Relaxed structures from a DFT study of Ni on Ir's site at the antiphase boundary on (110) in IrAl (Pm-3m)

They can include metastable forms and reference structures, such as a clean host or a free molecule. Learned potentials proposed many of the starting structures, and made any amorphous part.

A guest at one site (Al66Ir65Ni), relaxed in r2SCAN:
132
Lattice="0 8.4674 0 -8.9811 0 0 -1.4968 0.7234 23.4705" pbc="T T T"
Ir -8.978 1.73 0.928
Ir -5.985 1.731 0.928
Ir -2.991 1.73 0.927
Al -7.481 3.847 0.936
Al -4.488 3.847 0.936
Al -1.494 3.847 0.936
Ir -8.978 5.964 0.928
Ir -5.984 5.964 0.928
Ir -2.991 5.964 0.927
Al -7.481 8.08 0.937
Al -4.487 8.081 0.937
Al -1.494 8.081 0.937
Ir -8.978 3.841 3.038
Ir -5.985 3.841 3.038
Ir -2.991 3.841 3.036
Ir -8.979 8.075 3.039
Ir -5.985 8.075 3.038
Ir -2.991 8.075 3.037
Al -7.482 1.723 3.062
Al -4.488 1.723 3.061
Al -1.494 1.723 3.061
Al -7.482 5.958 3.062
Al -4.487 5.958 3.061
Al -1.495 5.958 3.061
Ir -8.979 1.713 5.149
Ir -5.985 1.713 5.149
Ir -2.992 1.714 5.147
Ir -8.979 5.949 5.149
Ir -5.985 5.949 5.149
Ir -2.992 5.948 5.146
Al -7.482 3.829 5.186
Al -4.487 3.83 5.183
Al -1.496 3.831 5.183
Al -7.482 8.065 5.187
Al -4.488 8.064 5.187
Al -1.495 8.064 5.187
Ir -8.982 3.81 7.247
Ir -5.983 3.81 7.247
Ir -2.992 3.813 7.245
Ir -2.991 8.044 7.249
Al -7.482 1.7 7.331
Al -4.487 1.699 7.329
Al -1.495 1.699 7.328
Al -7.482 5.931 7.321
Al -4.491 5.933 7.329
Al -1.492 5.932 7.329
Ir -8.977 8.047 7.259
Ir -5.987 8.048 7.259
Ir -8.978 1.609 9.389
Ir -5.987 1.609 9.39
Ir -2.991 1.583 9.375
Al -7.482 3.713 9.438
Ir -8.961 5.803 9.381
Ir -6.003 5.803 9.38
Ir -2.991 5.818 9.371
Al -4.482 3.74 9.455
Al -1.501 3.739 9.455
Al -7.482 7.99 9.457
Al -4.492 7.973 9.452
Al -1.491 7.973 9.452
Al -2.988 0.442 11.65
Al -8.979 0.46 11.654
Al -5.98 0.459 11.654
Ni -7.478 2.582 11.738
Ir -4.482 2.605 11.74
Ir -1.495 2.605 11.741
Al -8.976 4.661 11.668
Al -5.982 4.662 11.667
Al -2.989 4.689 11.654
Ir -7.479 6.843 11.734
Ir -4.488 6.837 11.739
Ir -1.489 6.837 11.739
Al -8.963 2.494 13.748
Al -5.995 2.494 13.749
Al -2.989 2.488 13.794
Ir -7.479 4.59 13.82
Al -8.974 6.726 13.78
Al -5.984 6.726 13.78
Al -2.989 6.723 13.782
Ir -7.479 8.875 13.825
Ir -4.489 4.608 13.854
Ir -1.489 4.608 13.855
Ir -4.487 8.846 13.853
Ir -1.49 8.846 13.854
Ir -7.479 2.477 15.943
Al -8.973 4.593 15.912
Al -5.985 4.593 15.912
Al -2.989 4.594 15.918
Ir -7.479 6.714 15.945
Al -8.975 8.83 15.912
Al -5.983 8.83 15.912
Al -2.989 8.828 15.917
Ir -4.488 2.476 15.953
Ir -1.489 2.476 15.953
Ir -4.487 6.71 15.953
Ir -1.49 6.71 15.953
Al -8.975 2.468 18.037
Al -5.984 2.468 18.037
Al -2.989 2.468 18.037
Al -8.977 6.702 18.039
Al -5.982 6.702 18.039
Al -2.989 6.702 18.04
Ir -7.48 4.585 18.058
Ir -4.487 4.584 18.062
Ir -1.491 4.584 18.062
Ir -7.48 8.82 18.06
Ir -4.487 8.818 18.062
Ir -1.491 8.818 18.062
Ir -7.48 2.463 20.172
Ir -4.487 2.462 20.172
Ir -1.492 2.462 20.172
Al -8.977 4.579 20.163
Al -5.983 4.579 20.163
Al -2.99 4.579 20.163
Ir -7.48 6.696 20.17
Ir -4.487 6.696 20.172
Ir -1.493 6.696 20.172
Al -8.977 8.813 20.163
Al -5.983 8.813 20.163
Al -2.99 8.813 20.163
Al -8.978 2.458 22.285
Al -5.984 2.458 22.285
Al -2.99 2.458 22.285
Ir -7.481 4.576 22.285
Ir -4.487 4.575 22.285
Ir -1.493 4.575 22.285
Al -8.977 6.692 22.285
Al -5.984 6.692 22.285
Al -2.99 6.692 22.285
Ir -7.481 8.808 22.285
Ir -4.487 8.808 22.285
Ir -1.493 8.808 22.285

A guest at one site (Al66Ir65Ni), relaxed in r2SCAN:
132
Lattice="0 8.4674 0 -8.9811 0 0 -1.4968 0.7234 23.4705" pbc="T T T"
Ir -8.978 1.731 0.925
Ir -5.984 1.732 0.926
Ir -2.99 1.731 0.925
Al -7.481 3.847 0.935
Al -4.487 3.847 0.934
Al -1.493 3.847 0.935
Ir -8.978 5.964 0.925
Ir -5.984 5.964 0.926
Ir -2.99 5.964 0.925
Al -7.481 8.081 0.935
Al -4.487 8.081 0.935
Al -1.494 8.081 0.934
Ir -8.978 3.842 3.034
Ir -5.984 3.842 3.035
Ir -2.991 3.842 3.034
Ir -8.978 8.076 3.034
Ir -5.985 8.076 3.034
Ir -2.991 8.076 3.034
Al -7.481 1.724 3.058
Al -4.487 1.724 3.058
Al -1.494 1.724 3.058
Al -7.481 5.958 3.059
Al -4.488 5.958 3.058
Al -1.494 5.958 3.058
Ir -8.979 1.715 5.143
Ir -5.984 1.715 5.144
Ir -2.991 1.715 5.143
Ir -8.979 5.949 5.143
Ir -5.984 5.949 5.144
Ir -2.991 5.95 5.143
Al -7.481 3.831 5.181
Al -4.486 3.831 5.182
Al -1.495 3.831 5.181
Al -7.482 8.064 5.182
Al -4.488 8.065 5.183
Al -1.494 8.065 5.183
Ir -8.979 3.813 7.243
Ir -5.984 3.813 7.244
Ir -2.991 3.814 7.245
Ir -8.979 8.046 7.246
Ir -5.985 8.046 7.246
Ir -2.991 8.046 7.245
Al -7.482 1.699 7.316
Al -4.487 1.701 7.32
Al -1.494 1.7 7.321
Al -7.482 5.936 7.317
Al -4.486 5.934 7.324
Al -1.496 5.935 7.324
Ir -8.973 1.588 9.366
Ir -5.99 1.587 9.365
Ir -2.991 1.587 9.367
Al -7.482 3.741 9.434
Ir -8.979 5.817 9.366
Ir -5.985 5.816 9.366
Ir -2.992 5.819 9.375
Al -4.487 3.738 9.455
Al -1.495 3.738 9.455
Al -7.482 7.97 9.454
Al -4.489 7.975 9.453
Al -1.494 7.975 9.453
Al -2.989 0.453 11.65
Al -8.966 0.45 11.661
Al -5.993 0.45 11.66
Ir -7.48 2.601 11.744
Ir -4.492 2.598 11.75
Ir -1.486 2.599 11.75
Al -8.987 4.69 11.66
Al -5.972 4.69 11.661
Al -2.989 4.683 11.658
Ir -4.494 6.848 11.749
Ir -1.484 6.849 11.751
Ir -7.48 6.85 11.771
Al -8.964 2.474 13.788
Al -5.995 2.474 13.788
Al -2.989 2.491 13.788
Al -8.963 6.739 13.794
Al -5.997 6.739 13.793
Al -2.989 6.719 13.787
Ir -7.48 4.607 13.861
Ir -4.489 4.611 13.861
Ir -1.489 4.611 13.861
Ni -7.479 8.835 13.856
Ir -4.505 8.844 13.863
Ir -1.473 8.845 13.863
Ir -7.48 2.458 15.938
Al -8.977 4.591 15.921
Al -5.982 4.591 15.921
Al -2.989 4.592 15.92
Ir -7.48 6.719 15.943
Al -8.956 8.824 15.895
Al -6.003 8.824 15.895
Al -2.989 8.827 15.919
Ir -4.49 2.47 15.955
Ir -1.488 2.47 15.955
Ir -4.49 6.714 15.954
Ir -1.489 6.714 15.954
Al -8.976 2.465 18.041
Al -5.984 2.466 18.041
Al -2.989 2.465 18.04
Al -8.977 6.7 18.042
Al -5.983 6.7 18.042
Al -2.989 6.702 18.04
Ir -7.48 4.583 18.066
Ir -4.487 4.583 18.061
Ir -1.491 4.583 18.061
Ir -7.48 8.816 18.056
Ir -4.489 8.816 18.06
Ir -1.49 8.816 18.061
Ir -7.48 2.458 20.172
Ir -4.487 2.461 20.171
Ir -1.493 2.461 20.171
Al -8.977 4.578 20.164
Al -5.983 4.578 20.164
Al -2.99 4.578 20.163
Ir -7.48 6.698 20.173
Ir -4.487 6.694 20.172
Ir -1.493 6.694 20.172
Al -8.977 8.812 20.162
Al -5.983 8.812 20.162
Al -2.99 8.812 20.16
Al -8.978 2.457 22.284
Al -5.984 2.457 22.284
Al -2.99 2.457 22.284
Ir -7.481 4.575 22.283
Ir -4.487 4.574 22.284
Ir -1.493 4.574 22.284
Al -8.978 6.692 22.285
Al -5.983 6.692 22.285
Al -2.99 6.691 22.284
Ir -7.481 8.808 22.286
Ir -4.487 8.808 22.283
Ir -1.493 8.808 22.283

A guest at one site (Al66Ir65Ni, net moment 0.6 μB), relaxed in r2SCAN:
132
Lattice="0 8.4674 0 -8.9811 0 0 -1.4968 0.7234 23.4705" pbc="T T T"
Ir -8.978 1.732 0.923
Ir -5.984 1.732 0.928
Ir -2.99 1.732 0.923
Al -7.481 3.847 0.934
Al -4.487 3.847 0.933
Al -1.494 3.848 0.932
Ir -8.978 5.965 0.924
Ir -5.984 5.966 0.924
Ir -2.99 5.966 0.924
Al -7.481 8.083 0.933
Al -4.487 8.083 0.933
Al -1.494 8.082 0.932
Ir -8.978 3.844 3.033
Ir -5.984 3.845 3.034
Ir -2.991 3.844 3.033
Ir -8.978 8.078 3.032
Ir -5.984 8.077 3.034
Ir -2.991 8.078 3.032
Al -7.481 1.726 3.057
Al -4.487 1.726 3.056
Al -1.494 1.726 3.056
Al -7.481 5.96 3.057
Al -4.487 5.96 3.056
Al -1.494 5.96 3.056
Ir -8.979 1.718 5.141
Ir -5.985 1.718 5.142
Ir -2.991 1.718 5.142
Ir -8.979 5.952 5.141
Ir -5.984 5.951 5.142
Ir -2.991 5.951 5.142
Al -7.481 3.833 5.181
Al -4.488 3.833 5.181
Al -1.494 3.833 5.181
Al -7.481 8.067 5.181
Al -4.487 8.067 5.181
Al -1.495 8.068 5.18
Ir -8.979 3.815 7.243
Ir -5.984 3.815 7.244
Ir -2.991 3.815 7.244
Ir -8.979 8.049 7.243
Ir -5.984 8.049 7.243
Ir -2.991 8.05 7.244
Al -7.482 1.704 7.318
Al -4.487 1.703 7.321
Al -1.495 1.703 7.32
Al -7.481 5.936 7.315
Al -4.486 5.936 7.318
Al -1.495 5.936 7.319
Ir -8.979 1.585 9.367
Ir -5.987 1.584 9.367
Ir -2.991 1.584 9.37
Ir -8.977 5.817 9.361
Ir -5.984 5.816 9.361
Ir -2.992 5.818 9.368
Al -7.481 7.973 9.442
Al -7.482 3.738 9.454
Al -4.486 3.738 9.454
Al -1.496 3.739 9.454
Al -4.487 7.971 9.453
Al -1.495 7.971 9.454
Al -2.989 0.45 11.661
Al -8.981 0.451 11.658
Al -5.979 0.451 11.658
Ir -4.49 2.604 11.749
Ir -1.489 2.604 11.749
Al -8.981 4.682 11.652
Al -5.978 4.682 11.651
Al -2.989 4.682 11.661
Ir -7.48 6.835 11.728
Ir -4.488 6.837 11.746
Ir -1.49 6.838 11.748
Ir -7.48 2.606 11.757
Al -8.963 2.485 13.811
Al -5.997 2.485 13.812
Al -2.989 2.488 13.79
Al -8.976 6.724 13.788
Al -5.983 6.724 13.788
Al -2.989 6.72 13.793
Ir -7.48 4.611 13.865
Ir -4.493 4.604 13.869
Ir -1.486 4.604 13.869
Ir -7.48 8.845 13.865
Ir -4.489 8.847 13.87
Ir -1.49 8.847 13.87
Ni -7.48 2.465 15.939
Al -8.956 4.566 15.925
Al -6.004 4.566 15.925
Al -2.99 4.596 15.924
Al -2.989 8.82 15.926
Al -8.953 8.852 15.924
Al -6.007 8.852 15.924
Ir -4.5 2.474 15.962
Ir -1.478 2.474 15.962
Ir -7.48 6.706 15.961
Ir -4.493 6.707 15.961
Ir -1.485 6.707 15.961
Al -8.95 2.464 18.007
Al -6.01 2.464 18.007
Al -2.989 2.466 18.041
Al -8.975 6.699 18.046
Al -5.985 6.699 18.046
Al -2.989 6.699 18.038
Ir -7.48 4.575 18.058
Ir -4.491 4.577 18.062
Ir -1.488 4.577 18.062
Ir -7.48 8.82 18.061
Ir -4.491 8.819 18.061
Ir -1.488 8.82 18.061
Ir -7.48 2.461 20.164
Ir -4.491 2.46 20.167
Ir -1.488 2.46 20.167
Al -8.975 4.578 20.164
Al -5.985 4.578 20.164
Al -2.99 4.575 20.159
Ir -7.48 6.694 20.187
Ir -4.487 6.694 20.17
Ir -1.493 6.694 20.17
Al -8.976 8.811 20.163
Al -5.985 8.811 20.163
Al -2.99 8.814 20.158
Al -8.977 2.458 22.281
Al -5.984 2.458 22.281
Al -2.99 2.458 22.275
Ir -7.481 4.568 22.288
Ir -4.486 4.575 22.282
Ir -1.493 4.575 22.282
Al -8.977 6.691 22.284
Al -5.984 6.691 22.284
Al -2.99 6.692 22.282
Ir -7.481 8.815 22.287
Ir -4.487 8.808 22.282
Ir -1.493 8.808 22.282

A guest at one site (Al66Ir65Ni, net moment 1.2 μB), relaxed in r2SCAN:
132
Lattice="0 8.4674 0 -8.9811 0 0 -1.4968 0.7234 23.4705" pbc="T T T"
Ir -8.973 1.732 0.916
Ir -5.984 1.733 0.918
Ir -2.995 1.732 0.916
Al -7.479 3.849 0.931
Al -4.489 3.849 0.931
Al -1.493 3.846 0.924
Ir -8.98 5.966 0.923
Ir -5.984 5.965 0.948
Ir -2.989 5.966 0.923
Al -7.478 8.081 0.931
Al -4.49 8.081 0.931
Al -1.493 8.086 0.924
Al -7.481 1.727 3.05
Al -4.488 1.727 3.05
Al -1.494 1.727 3.043
Ir -8.979 3.845 3.03
Ir -5.984 3.839 3.039
Ir -2.99 3.845 3.03
Ir -8.979 8.079 3.03
Ir -5.984 8.085 3.039
Ir -2.99 8.079 3.03
Al -7.481 5.961 3.055
Al -4.488 5.961 3.055
Al -1.494 5.961 3.052
Ir -8.979 1.719 5.138
Ir -5.985 1.719 5.144
Ir -2.99 1.719 5.138
Ir -8.979 5.953 5.14
Ir -5.985 5.953 5.142
Ir -2.991 5.953 5.14
Al -7.482 3.834 5.178
Al -4.487 3.834 5.178
Al -1.494 3.835 5.176
Al -7.482 8.07 5.178
Al -4.488 8.07 5.178
Al -1.494 8.069 5.176
Ir -8.979 3.817 7.242
Ir -5.985 3.818 7.244
Ir -2.991 3.817 7.242
Ir -8.979 8.051 7.242
Ir -5.985 8.05 7.244
Ir -2.991 8.051 7.242
Al -7.481 1.705 7.314
Al -4.487 1.705 7.315
Al -1.494 1.705 7.314
Al -7.482 5.939 7.316
Al -4.488 5.939 7.316
Al -1.494 5.939 7.315
Ir -8.978 1.585 9.363
Ir -5.984 1.585 9.364
Ir -2.991 1.586 9.365
Al -7.482 3.741 9.448
Ir -8.98 5.819 9.365
Ir -5.985 5.819 9.366
Ir -2.991 5.819 9.365
Al -7.482 7.975 9.449
Al -4.488 7.974 9.45
Al -1.495 7.975 9.45
Al -4.488 3.74 9.45
Al -1.495 3.74 9.45
Al -8.977 0.45 11.656
Al -5.981 0.45 11.656
Al -2.989 0.449 11.657
Ir -7.479 2.602 11.735
Ir -4.484 2.603 11.741
Ir -1.493 2.603 11.742
Al -8.977 4.682 11.657
Al -5.982 4.681 11.657
Al -2.989 4.682 11.657
Ir -7.48 6.838 11.738
Ir -4.486 6.838 11.74
Ir -1.493 6.838 11.739
Al -8.977 2.486 13.793
Al -5.983 2.486 13.792
Al -2.989 2.485 13.799
Al -8.977 6.719 13.788
Al -5.983 6.719 13.789
Al -2.989 6.719 13.792
Ir -7.48 4.601 13.855
Ir -4.485 4.606 13.863
Ir -1.493 4.606 13.863
Ir -7.48 8.846 13.854
Ir -4.485 8.841 13.862
Ir -1.493 8.841 13.862
Al -8.975 4.59 15.926
Al -5.985 4.59 15.925
Al -2.989 4.586 15.933
Ir -7.48 6.706 15.94
Al -8.975 8.823 15.926
Al -5.985 8.823 15.926
Al -2.989 8.826 15.933
Ir -7.48 2.471 15.966
Ir -4.491 2.471 15.971
Ir -1.487 2.471 15.971
Ir -4.484 6.705 15.963
Ir -1.494 6.705 15.963
Al -8.973 6.698 18.044
Al -5.987 6.698 18.044
Al -8.948 2.463 18.085
Al -6.012 2.463 18.085
Al -2.99 2.464 18.055
Ir -7.48 4.585 18.063
Ir -4.491 4.578 18.072
Ir -1.489 4.578 18.072
Al -2.99 6.697 18.055
Ir -7.48 8.808 18.064
Ir -4.49 8.814 18.072
Ir -1.489 8.814 18.072
Ni -7.48 2.457 20.163
Ir -4.497 2.459 20.176
Ir -1.482 2.459 20.176
Al -8.946 4.541 20.166
Al -6.014 4.541 20.166
Al -2.99 4.579 20.167
Ir -7.48 6.692 20.175
Ir -4.496 6.693 20.176
Ir -1.483 6.693 20.176
Al -8.945 8.846 20.167
Al -6.015 8.846 20.167
Al -2.99 8.808 20.167
Al -8.945 2.457 22.241
Al -6.016 2.457 22.241
Al -2.99 2.458 22.277
Ir -7.48 4.578 22.289
Ir -4.49 4.573 22.282
Ir -1.489 4.573 22.283
Al -8.973 6.691 22.287
Al -5.988 6.691 22.287
Al -2.99 6.691 22.276
Ir -7.481 8.803 22.29
Ir -4.491 8.81 22.282
Ir -1.489 8.81 22.282

A guest at one site (Al66Ir65Ni, net moment 1.2 μB), relaxed in r2SCAN:
132
Lattice="0 8.4674 0 -8.9811 0 0 -1.4968 0.7234 23.4705" pbc="T T T"
Ir -8.974 1.731 0.922
Ir -5.984 1.738 0.93
Ir -2.994 1.731 0.922
Al -7.477 3.848 0.936
Al -4.491 3.848 0.936
Al -1.493 3.849 0.925
Ir -8.974 5.967 0.922
Ir -5.984 5.96 0.932
Ir -2.994 5.967 0.922
Al -7.449 8.082 0.891
Al -4.519 8.082 0.891
Al -1.494 8.082 0.925
Al -1.494 1.724 3.046
Ir -8.98 3.845 3.031
Ir -2.989 3.846 3.031
Al -1.494 5.964 3.046
Ir -8.973 8.079 3.023
Ir -5.984 8.079 3.027
Ir -2.996 8.079 3.023
Al -7.479 1.728 3.052
Al -4.49 1.728 3.052
Ir -5.984 3.844 3.056
Al -7.479 5.96 3.053
Al -4.49 5.96 3.053
Ir -8.979 1.719 5.138
Ir -5.985 1.713 5.147
Ir -2.991 1.719 5.138
Ir -8.979 5.954 5.138
Ir -5.985 5.959 5.146
Ir -2.99 5.954 5.138
Al -7.481 3.835 5.178
Al -4.488 3.835 5.178
Al -1.494 3.835 5.174
Al -7.481 8.069 5.173
Al -4.488 8.069 5.173
Al -1.494 8.069 5.166
Ir -8.979 3.818 7.241
Ir -5.985 3.818 7.243
Ir -2.991 3.818 7.241
Ir -8.98 8.051 7.239
Ir -5.985 8.052 7.246
Ir -2.99 8.051 7.239
Al -7.482 1.704 7.314
Al -4.487 1.705 7.314
Al -1.494 1.705 7.312
Al -7.482 5.94 7.313
Al -4.488 5.94 7.313
Al -1.495 5.94 7.312
Ir -8.979 1.586 9.363
Ir -5.985 1.587 9.366
Ir -2.991 1.586 9.364
Al -7.482 3.741 9.447
Al -4.488 3.741 9.448
Al -1.495 3.741 9.447
Ir -8.979 5.82 9.363
Ir -5.986 5.819 9.364
Ir -2.991 5.82 9.364
Al -7.482 7.975 9.447
Al -4.488 7.975 9.447
Al -1.495 7.975 9.447
Al -8.977 0.449 11.654
Al -5.982 0.449 11.655
Al -2.989 0.449 11.655
Ir -7.479 2.605 11.737
Ir -4.485 2.604 11.739
Ir -1.492 2.604 11.738
Al -8.977 4.683 11.654
Al -5.982 4.683 11.655
Al -2.989 4.683 11.654
Ir -7.48 6.837 11.736
Ir -4.485 6.838 11.738
Ir -1.493 6.838 11.738
Al -8.977 2.484 13.788
Al -5.982 2.484 13.789
Al -2.989 2.485 13.79
Al -8.977 6.72 13.788
Al -5.983 6.72 13.788
Al -2.989 6.719 13.79
Ir -7.479 4.607 13.858
Ir -4.485 4.607 13.86
Ir -1.492 4.607 13.86
Ir -7.479 8.84 13.856
Ir -4.485 8.84 13.862
Ir -1.493 8.84 13.862
Al -8.976 4.589 15.924
Al -5.983 4.589 15.924
Al -2.989 4.589 15.927
Al -8.976 8.823 15.929
Al -5.983 8.823 15.929
Al -2.989 8.822 15.935
Ir -7.48 2.465 15.955
Ir -4.485 2.471 15.964
Ir -1.493 2.471 15.964
Ir -7.48 6.711 15.955
Ir -4.485 6.705 15.963
Ir -1.493 6.705 15.963
Al -8.974 2.464 18.049
Al -5.985 2.464 18.049
Ir -7.48 4.58 18.046
Al -8.975 6.696 18.049
Al -5.985 6.696 18.049
Al -2.989 2.46 18.056
Ir -4.484 4.579 18.071
Ir -1.495 4.579 18.071
Al -2.989 6.7 18.056
Ir -7.48 8.812 18.075
Ir -4.491 8.813 18.079
Ir -1.488 8.813 18.079
Ir -7.48 2.465 20.17
Ir -4.491 2.457 20.18
Ir -1.489 2.457 20.18
Al -8.973 4.576 20.166
Al -5.988 4.576 20.166
Al -2.99 4.576 20.177
Ir -7.481 6.687 20.172
Ir -4.49 6.693 20.179
Ir -1.49 6.693 20.179
Al -8.946 8.81 20.21
Al -6.015 8.81 20.21
Al -2.99 8.809 20.176
Al -8.945 2.42 22.286
Al -6.016 2.42 22.286
Al -2.99 2.459 22.286
Ir -7.481 4.574 22.286
Ir -4.497 4.574 22.286
Ir -1.484 4.574 22.286
Al -8.945 6.727 22.287
Al -6.016 6.727 22.286
Al -2.99 6.689 22.286
Ni -7.481 8.808 22.286
Ir -4.497 8.808 22.286
Ir -1.483 8.808 22.286
